First-principles data

Cs2NaTaS4 [Fddd] / GGA-PBEsol / mass per unit volume: 3.589 g/cm3 / avg. NN distance rNN: 2.646 Å / cell parameter a: 6.612 Å / unit-cell edge length b: 14.06 Å / unit-cell parameter c: 23.80 Å / average distance from Na to its 4 nearest neighbors: 2.744 Å
Sn2GeSi5C4 [Pm] / r²SCAN / mass per unit volume: 4.593 g/cm3 / avg. NN distance rNN: 1.984 Å / cell parameter a: 5.198 Å / unit-cell edge length b: 3.044 Å / unit-cell parameter c: 11.43 Å / conventional unit cell angle β: 94.91 deg
CoAu3 [Pm-3m] / GGA-PBE (remark: not the ground state) / mass per unit volume: 16.19 g/cm3 / avg. NN distance rNN: 2.867 Å / cell parameter a: 4.055 Å / average distance from Au to its 12 nearest neighbors: 2.867 Å / average distance from Co to its 12 nearest neighbors: 2.867 Å
Ba4ZnCd3O4Se4 [Pm] / GGA-PBE / mass per unit volume: 5.602 g/cm3 / avg. NN distance rNN: 2.389 Å / cell parameter a: 7.206 Å / unit-cell edge length b: 3.909 Å / unit-cell parameter c: 14.07 Å / conventional unit cell angle β: 95.20 deg
Na2LiTlTe3 [P4/mmm] / GGA-PBE / mass per unit volume: 4.416 g/cm3 / avg. NN distance rNN: 3.069 Å / cell parameter a: 6.138 Å / unit-cell parameter c: 6.390 Å / average distance from Li to its 4 nearest neighbors: 3.069 Å / average distance from Na to its 4 nearest neighbors: 3.132 Å
Zn3STe2 [C222] / GGA-PBEsol / mass per unit volume: 5.394 g/cm3 / avg. NN distance rNN: 2.452 Å / cell parameter a: 5.844 Å / unit-cell edge length b: 17.47 Å / unit-cell parameter c: 5.831 Å / average distance from S to its 4 nearest neighbors: 2.376 Å
SeS [P2] / PBE+D3(BJ) / mass per unit volume: 3.820 g/cm3 / avg. NN distance rNN: 2.194 Å / average distance from Se to its 2 nearest neighbors: 2.311 Å / average distance from S to its 2 nearest neighbors: 2.202 Å [measured: SeS (phase not stated): density = 3.1 g/cm³]
GaH3 [Fd-3m] / GGA-PBE / mass per unit volume: 2.392 g/cm3